DFT-PBEsol gives a (0001)-oriented surface of Co3Mn (R-3m) (9.9-Å-thick slab) a mean distance to the nearest neighbour of 2.400 Å, a distance between the film's outermost nuclei of 7.834 Å and a shortest distance between two atoms of 2.398 Å.